Calculated properties

monoclinic sodium palladium iridium oxide (Na4Pd3IrO8) [C2/m] was studied in DFT-HSE06, where its calculated E_g equals 1.19 eV.